DFT results

rev-vdW-DF2 gives a lone W adatom on otherwise adsorbate-free α-Al2O3(0001) (before reaction with the surface) (remark: the same calculation in r2SCAN+rVV10 missed its lab check) an E_bind vs. free atom (> 0 if bound) of 2.53 eV.
r2SCAN+rVV10 predicts that a single Mo atom adsorbed on the Cl-passivated Si(100)-2×1 surface with one Cl per dimer atom (including reactions with the surface) (remark: this method missed its lab check; an atom lies within the surface; it reacts with the surface, and a lower structure may well be missing) has an E_bind vs. free atom (> 0 if bound) of 3.02 eV.
r2SCAN+rVV10 gives one Ti atom adsorbed on O-covered TiN(111) (1 ML O at the positions of the next N plane) (before reaction with the surface) (remark: this method missed its lab check; an idealized termination) an E_bind vs. free atom (> 0 if bound) of 5.25 eV.
rev-vdW-DF2 gives a single Cu adatom on α-cristobalite SiO2(101) with 4.9 NH2 per nm² (before reaction with the surface) (remark: the same calculation in r2SCAN+rVV10 missed its lab check; the surface is metastable, as it has a lower form) an E_bind vs. free atom (> 0 if bound) of 0.78 eV.
GGA-PBEsol predicts that an isolated Au adatom on a 1T-HfS2 monolayer (before reaction with the surface) (remark: the same calculation in r2SCAN+rVV10 missed its lab check; rests on an intact structure that is metastable against reacting with the surface) has an E_bind vs. free atom (> 0 if bound) of 1.79 eV.
RPBE gives a single Ti adatom on H/Ru(0001) (θ_H = 1 ML in fcc hollows) (including reactions with the surface) (remark: the same calculation in r2SCAN+rVV10 missed its lab check; it reacts with the surface, and a lower structure may well be missing) an E_bind vs. free atom (> 0 if bound) of 4.68 eV.
GGA-PBEsol predicts that a single Ni adatom on Ti(0001) (unreacted with the surface) (remark: the same calculation in r2SCAN+rVV10 missed its lab check; the program warned about an electronic state; the slab's magnetism may be an artefact) has an E_bind vs. free atom (> 0 if bound) of 5.60 eV.
GGA-PBEsol predicts that a single Ru adatom on θ-TaN(0001), with a full layer of NH in the places of the next N (before reaction with the surface) (remark: the same calculation in r2SCAN+rVV10 missed its lab check; an idealized termination) has an E_bind vs. free atom (> 0 if bound) of 3.67 eV.
HSE06+D3(BJ)//r2SCAN+rVV10 gives a lone molybdenum adatom on monolayer WSe2 (before reaction with the surface) (remark: the same calculation in r2SCAN+rVV10 missed its lab check) an E_bind vs. free atom (> 0 if bound) of 1.01 eV.
HSE06+D3(BJ)//r2SCAN+rVV10 gives a single Cu adatom on hydroxylated monoclinic HfO2(-111), with 2.3 terminal OH and 2.3 bridging OH per nm² (before reaction with the surface) (remark: the same calculation in r2SCAN+rVV10 missed its lab check) an E_bind vs. free atom (> 0 if bound) of 1.08 eV.
r2SCAN+rVV10 gives Pt/Mo(110) (single adatom) (before reaction with the surface) (remark: this method missed its lab check) an E_bind vs. free atom (> 0 if bound) of 6.67 eV.
GGA-PBEsol predicts that one Mo atom adsorbed on (2×1)-O/W(110) with 1/2 ML O at 3-fold hollow sites (including reactions with the surface) (remark: the same calculation in r2SCAN+rVV10 missed its lab check; it reacts with the surface, and a lower structure may well be missing) has an E_bind vs. free atom (> 0 if bound) of 4.73 eV.
r2SCAN+rVV10 predicts that a single Ru adatom on a free monolayer of MoS2, with one top S in 16 missing (before reaction with the surface) (remark: this method missed its lab check) has an E_bind vs. free atom (> 0 if bound) of 4.86 eV.
r2SCAN+rVV10 gives Sn/Cu(111) (single adatom) (before reaction with the surface) (remark: this method missed its lab check) an E_bind vs. free atom (> 0 if bound) of 3.61 eV.
RPBE gives an adsorbed W monomer on the clean (001) surface of beta-Mo2N (before reaction with the surface) (remark: the same calculation in r2SCAN+rVV10 missed its lab check; rests on an intact structure that is metastable against reacting with the surface) an E_bind vs. free atom (> 0 if bound) of 4.71 eV.
HSE06+D3(BJ)//r2SCAN+rVV10 gives a single Rh adatom on bare GaAs(110) (including any reaction with the surface) (remark: the same calculation in r2SCAN+rVV10 missed its lab check; it reacts with the surface, and a lower structure may well be missing) an E_bind vs. free atom (> 0 if bound) of 4.18 eV.